Within r2SCAN+U, Cu2 Ga1 Ni1 O6 (R3) (remark: the magnetic order is undecided) is found to have a net magnetization of 0.1 μB/atom.

Within the Bethe-Salpeter equation (on r2SCAN's bands, from HSE06's gap), Ag1 La1 O2 (R-3m) (gap: HSE06) is found to have an excitation energy of the lowest bright exciton (using the HSE06 band gap) of 3.71 eV.

LiLuHfTe4 (P2/m) was studied in r2SCAN (remark: without LO-TO splitting), where its maximum zone-center phonon frequency (no LO-TO splitting) equals 259 cm^-1.

Within phonons alone in PBEsol, at 300 K, Ac1 Pt2 Sb2 Sr1 (P-3m1) is found to have an electron mean free path λ (300 K) of 12.2 nm.